DFT results

| Compound | Space group | Case | Method | Result |
|---|---|---|---|---|
| monoclinic ordered BiSbSe1.5Te1.5 | #12 | (010) slab, film thickness 6.3 Å | DFT (PBEsol) | mean distance to the nearest neighbour 2.739 Å; distance between the film's outermost nuclei 4.321 Å; shortest distance between two atoms 2.487 Å |
| Fe3Co | Immm | (010) surface, 5.9 Å film | DFT (PBEsol) | mean distance to the nearest neighbour 2.397 Å; distance between the film's outermost nuclei 3.954 Å; shortest distance between two atoms 2.360 Å |
| orthorhombic GeTiO4 | #65 | (100) slab, film thickness 6.4 Å | DFT (PBEsol) | mean distance to the nearest neighbour 1.828 Å; distance between the film's outermost nuclei 5.911 Å; shortest distance between two atoms 1.770 Å |
| wurtzite copper(I) chloride | #186 | (11-20) slab, film thickness 5.6 Å | DFT (PBEsol) | mean distance to the nearest neighbour 2.233 Å; distance between the film's outermost nuclei 4.320 Å; shortest distance between two atoms 2.209 Å |
| trigonal AuCuSn2 | #164 | (10-10) slab, film thickness 14.7 Å | DFT (PBEsol) | mean distance to the nearest neighbour 2.640 Å; distance between the film's outermost nuclei 13.08 Å; shortest distance between two atoms 2.594 Å |
| cubic calcium chloride | #225 | (311) slab, film thickness 10.0 Å | DFT (PBEsol) | mean distance to the nearest neighbour 2.646 Å; distance between the film's outermost nuclei 10.01 Å; shortest distance between two atoms 2.587 Å |
| monoclinic KSb | #14 | (010) slab, film thickness 17.7 Å | DFT (PBE) | mean distance to the nearest neighbour 3.214 Å; distance between the film's outermost nuclei 16.37 Å; shortest distance between two atoms 2.771 Å |
| hexagonal tantalum phosphide | #187 | (11-20) slab, film thickness 6.6 Å | DFT (PBEsol) | mean distance to the nearest neighbour 2.458 Å; distance between the film's outermost nuclei 5.062 Å; shortest distance between two atoms 2.435 Å |
| trigonal ordered CuGa0.5Al0.5O2 | #164 | (11-20) slab, film thickness 7.3 Å | DFT (PBEsol) | mean distance to the nearest neighbour 1.842 Å; distance between the film's outermost nuclei 6.067 Å; shortest distance between two atoms 1.772 Å |
| B33 ZrNi | Cmcm | (001) surface, 10.2 Å film | DFT (PBE) | mean distance to the nearest neighbour 2.592 Å; distance between the film's outermost nuclei 7.994 Å; shortest distance between two atoms 2.566 Å |
| orthorhombic ordered NiGe0.5Si0.5 | #26 | (010) slab, film thickness 17.3 Å | DFT (PBE) | mean distance to the nearest neighbour 2.310 Å; distance between the film's outermost nuclei 15.84 Å; shortest distance between two atoms 2.231 Å |
| PtNiSi2 | - | (010)-oriented film, ≈11-Å-thick layer with the outermost Si substituted by Ge, indices in the ordered crystal's lattice basis | DFT (PBEsol) | mean distance to the nearest neighbour 2.357 Å; height between the outermost atoms 9.986 Å; distance from a replaced site to the nearest atom of the rest of the film 2.393 Å |